Computed values

Calculations on Mo2TiNb (Imm2, No. 44) with PET-OMAD-S (machine-learned potential) yield a formation enthalpy of -0.1 eV atom⁻¹.